Computed values

| Crystal | Symmetry | System | Functional | Result |
|---|---|---|---|---|
| NbGe<sub>3</sub> | I4/mmm | on the lattice of NbGa3 | PBEsol | mean distance to the closest neighbouring atom 2.668 Å; mean distance between the germanium site and the 12 closest atoms 2.806 Å |
| GaTi<sub>2</sub> | P6<sub>3</sub>/mmc | -4.5% biaxial strain in the (0001) plane, other dimensions held | PBEsol | mean distance to the closest neighbouring atom 2.543 Å; shortest bond length from Ti to its first coordination sphere 2.467 Å; distance from Ti to its farthest first-shell neighbor 2.811 Å |
| LiF (lithium fluoride) | - | +1% biaxial strain in the (111) plane, other dimensions held | PBEsol | mean distance to the closest neighbouring atom 2.015 Å; shortest bond length from F to its first coordination sphere 2.015 Å; distance from F to its farthest first-shell neighbor 2.015 Å |
| GaBP2 | P-4m2 | +3% biaxial strain in the (001) plane, other dimensions held | PBEsol | mean distance to the closest neighbouring atom 2.148 Å; shortest bond length from B to its first coordination sphere 2.089 Å; distance from B to its farthest first-shell neighbor 2.089 Å |
| Zn<sub>2</sub>SrAs<sub>2</sub> | P-3m1 | on the lattice of SrZn2P2 | PBEsol | mean distance to the closest neighbouring atom 2.561 Å; mean distance between the arsenic site and the 4 closest atoms 2.474 Å |
| BaSe (barium selenide) | Fm-3m | on the lattice of BaS | PBEsol | mean distance to the closest neighbouring atom 3.166 Å; mean distance between the selenium site and the 6 closest atoms 3.166 Å |
| Sn (tin) | P6<sub>3</sub>/mmc | - | PBEsol | mean distance to the closest neighbouring atom 2.824 Å; lattice parameter a 4.618 Å; unit cell dimension c 15.09 Å; mean distance between the tin site and the 4 closest atoms 2.829 Å |
| Cs<sub>2</sub>PbCl<sub>6</sub> (cesium hexachloroplumbate(IV)) | Fm-3m | on the lattice of Cs2PtCl6 | r²SCAN | mean distance to the closest neighbouring atom 2.787 Å; mean distance between the lead site and the 6 closest atoms 2.541 Å |